With GGA-PBEsol, we obtain for AuCoO2 (space group R-3m, no. 166) a volume of 10.8 Å³/atom.
With HSE12s, we obtain for Pt on the Ta site in L12 Rh3Ta (substituted fraction x = 1/8) a density of states within about 0.4 eV of the Fermi level of 0.494 states/eV per atom.
With GGA-PBEsol, we obtain for Nb4Rh(0001) surface (space group R-3m, no. 166) (13.8 Å thin film) a density of states within about 0.2 eV of the Fermi level of 1.058 states/eV per atom.
With r²SCAN, we obtain for ordered K1.75Na0.25O (space group Imm2, no. 44) an energy of mixing from K2O and Na2O in the P42/mnm structure of 11.80 meV/atom.
Calculations on Na substituting for Ti (3-fold site) in Ti3AlC2 (space group P63/mmc) (1 in 24) with HSE06 yield a density of states within about 0.4 eV of the Fermi level of 0.274 states/eV per atom.
With BEEF-vdW, we obtain for Na6Ca3Ge3SeBr17 (space group P1) a largest spin moment on one atom of 0.220 μB.
Calculations on C14 Laves phase KNa2 with BLYP yield a density of states within about 0.4 eV of the Fermi level of 0.542 states/eV per atom.
With mBEEF, we obtain for Li4SnO4 (space group Cmcm) an energy of formation of -2.10 eV/atom.
With sX-LDA, we obtain for IrPSb(010) surface (space group P21/c, no. 14) (12.3 Å thin film) an electron affinity of 4.95 eV.
Calculations on a neutral Au vacancy (site 2 of 3) in Ca2Au4Ga3Sn (space group P-4m2) (30-atom cell) with r²SCAN yield a density of states within about 0.4 eV of the Fermi level of 0.398 states/eV per atom.
Calculations on a neutral Br vacancy in SnClBr (space group Pnma) (24-atom cell) with rVV10 yield a theoretical widest gap near the Fermi level of 1.659 eV and a theoretical gap between filled and empty levels of 0.255 eV.
Calculations on a neutral vacant vanadium site (next to 6 S) in ordered WVS3.5Se0.5 (space group P3m1, no. 156) (calculated in a cell of 36 atoms) with r²SCAN+D3(BJ) yield a mean outward shift of the defect site's first shell of neighbours of 0.388 Å and a largest shift of a host atom of 1.011 Å.
Calculations on As on the P site (site 2 of 3) in CuP3Si2 (space group Cc, no. 9) (substituted fraction x = 1/18) with r²SCAN yield a substitution energy of 0.34 eV.
With GGA-PBEsol, we obtain for Ca2H3F (space group Pmc21) a volume of 11.9 Å³/atom.
With r²SCAN, we obtain for Cu on the Ni site in Ni4Pd5 (space group Immm, no. 71) (Cu doping level: 8.33%) a density of states within about 0.4 eV of the Fermi level of 0.894 states/eV per atom, a spin polarisation near the Fermi level of -66.82 %, a net spin moment of the cell of 14.48 μB and a largest spin moment on one atom of 1.038 μB.
With HSE06, we obtain for γ-manganese(IV) oxide(001) surface (space group C2/m, no. 12) (10.5 Å thin film) (remark: not the ground state) a mean distance to the nearest neighbour of 1.845 Å, a distance between the film's outermost nuclei of 10.56 Å and a shortest distance between two atoms of 1.801 Å.
With r²SCAN, we obtain for a neutral vacant Rh site (5-fold site) in Al2CaRh2 (space group P4/nmm, no. 129) (30-atom simulation cell, with respect to the elemental phases) a defect formation energy of 2.18 eV.
Calculations on Zn on the In site (4-fold site) in AsGa2In2N3 (space group R3m, no. 160) (substituted fraction x = 1/8) with HSE06 yield a density of states within about 0.4 eV of the Fermi level of 0.051 states/eV per atom.
With PET-OMAD-S (machine-learned potential), we obtain for C2Sc3Y3 (space group C2, no. 5) a transverse speed of sound in a polycrystal of 2.913 km/s and an elastic Debye temperature of 345.9 K.
With r²SCAN+SOC, we obtain for Zr on the Hf site in AlHfIr2Sr (space group I-4m2, no. 119) (substituted fraction x = 1/5) a density of states within about 0.4 eV of the Fermi level of 0.501 states/eV per atom.
With r²SCAN, we obtain for a neutral vacant Ba site (site 2 of 2) in Ba3O9PbTi2 (space group P-3m1, no. 164) (calculated in a cell of 30 atoms) a mean outward shift of the defect site's first shell of neighbours of 0.028 Å and a largest shift of a host atom of 0.163 Å.
With AM05, we obtain for CuInLu(10-10) surface (space group P-62m, no. 189) (6.3 Å thin film) a work function of 2.87 eV.
Calculations on the (11-20) surface of LaPdAuIn (space group R3m) (4.7 Å film) with r²SCAN+SOC (remark: doubtful: it includes the strain energy of another functional's geometry) yield a surface energy of 0.94 J/m2.
With LDA, we obtain for Hf2Se6Sn (space group C2/m, no. 12) a theoretical gap between filled and empty levels of 0.080 eV.